a single F-for-O substitution in an amorphous oxide with cation composition In:Ga:Zn = 3:2:1 (EF = CBM, chemical-potential references ½F₂, ½O₂) was studied in DD-PBE0 (remark: a learned potential made the glass; not checked against measurements), where its σ of the defect formation energy E^f over all sampled sites for q = +1 equals 0.29 eV.

Within HSE06, V_O filled by two H in low-density amorphous InGaZnO₄ (mass density 5.53 g/cm³) (EF = CBM, chemical-potential references ½O₂, ½H₂) (remark: a learned potential made the glass; not checked against measurements) is found to have a σ of the defect formation energy E^f over all sampled sites for q = +2 of 0.41 eV and a σ of the defect formation energy E^f over all sampled sites for q = 0 of 0.44 eV.

Within HISS, interstitial Cl in amorphous In-Ga-Zn oxide (In:Ga:Zn = 1:3:6) (Fermi level at the conduction band minimum, against ½Cl2) (remark: a learned potential made the glass; not checked against measurements) is found to have a σ of the defect formation energy E^f over all sampled sites for q = -1 of 0.25 eV.

the chlorine-on-oxygen substitutional defect in In₂O₃ (amorphous) (EF = CBM, chemical-potential references ½Cl₂, ½O₂) was studied in HSE06 (remark: a learned potential made the glass; not checked against measurements; some sites trap no further electrons), where its σ of the defect formation energy E^f over all sampled sites for q = +1 equals 0.51 eV.